DFT results

InGaZnO4 (R3m) with Lu on 6.25% of the Ga sites (7.7×10²⁰ cm⁻³), crystal with Ga and Zn in separate layers, periodic array of neutral dopants, at the undoped r2SCAN lattice, site symmetry 3m by r2SCAN meta-GGA (remark: not checked against measurements) → mean nearest-neighbor distance of Lu 2.095 Å, shortest nearest-neighbor distance of Lu 2.067 Å, longest nearest-neighbor distance of Lu 2.147 Å, displacement of Lu from the lattice site 0.03 Å, mean nearest-neighbor distance of the replaced atom in the undoped host 1.932 Å